## cubic CdHg3O4 [P-43m, No. 215]
DFT (r2SCAN) results
heat of formation: -0.44 eV atom⁻¹

## tetragonal YTlTe4(001) surface [I4/mcm, No. 140]
r2SCAN+rVV10 results
ionization potential (IP): 3.42 eV

## rhombohedral Bi3LaNa6 [R-3m, No. 166], temperature: 900, bands: hse06, carriers: electrons, doping: 19
strained cells' stresses (r2SCAN) results
longitudinal modulus M passed to AMSET: 51 GPa

## tetragonal OsW2N [P4/nmm, No. 129]
DFT (r2SCAN) results
rigidity modulus: 143 GPa
Young modulus: 379 GPa

## monoclinic Ni3Hg2TeO8 [C2/m, No. 12]
r2SCAN+U results
rigidity modulus: 23 GPa
Young modulus: 63 GPa

## tetragonal Mg12La(112) surface [I4/mmm, No. 139]
DFT (r2SCAN) results
surface energy per unit area: 0.84 J m-2

## monoclinic TaTiCaNaO6 [Pc, No. 7]
DFT (r2SCAN) results
net magnetic moment μ: 0.00 μ_B/atom

## orthorhombic AlY2LiB8(120) surface [Amm2, No. 38]
DFT (PBEsol) results
surface energy per unit area: 2.15 J m-2

## triclinic iron vanadate (FeVO4) [P-1, No. 2], (11-1) face
r2SCAN+U results
ionization potential (IP): 7.30 eV

## YIn7N8 [P3m1], (11-20) surface
r2SCAN+rVV10 results
surface energy per unit area: 1.67 J m-2

## trigonal Sn2Sb [P-3m1, No. 164]
r2SCAN+rVV10 results
atomic volume: 28.6 Å^3/atom

## LaCuO2 [Pnma]
DFT (r2SCAN) results
optical dielectric constant calculated with r2SCAN: 5.11

## monoclinic AlZr5Si2N [C2/c, No. 15]
DFT (r2SCAN) results
atomic volume: 17.4 Å^3/atom

## tetragonal tungsten trioxide (WO3) [P4/nmm, No. 129]
the Bethe-Salpeter equation for an X-ray absorption spectrum (on r2SCAN's bands) results
remark: at one of O's 2 sites
O K-edge XANES first-peak cross section (BSE): 1.65 Mb

## tetragonal MgCs2GeTe4 [I-42m, No. 121]
r2SCAN+rVV10 results
rigidity modulus: 10 GPa
Young modulus: 27 GPa

## hexagonal Hg2Dy [P6/mmm, No. 191]
DFT (r2SCAN) results
crystallographic density Dx: 13.23 g/cc
ΔE vs. competing phases: 13 meV/atom
DOS at the Fermi level: 0.51 per eV per atom